A free-standing 2D crystal of SnNbS<sub>4</sub> (space group C2/m) (1L nanosheet) was studied in DFT-PBE, where its density of states within about 0.2 eV of the Fermi energy equals 0.438 states/eV per atom.

Within DFT-r2SCAN, the (010) surface of Ni2GeSi (space group P21/m) (6.8 Å film) is found to have a density of states within about 0.2 eV of the Fermi energy of 0.399 states/eV per atom.